DFT results

Crystal & System & Theory & Remark & Quadrupole coupling C_Q of ¹⁷O [MHz] \\
\hline
reduced-density amorphous InGaZnO4 (ρ = 5.53 g cm⁻³) & O atom (bonded to 1 Ga and 2 Zn at 1.84 to 1.96 Å), sample 1, generated by quenching, no defect introduced & LAK on r²SCAN geometries & such values missed their lab check; a learned potential made the glass & 3.95 \\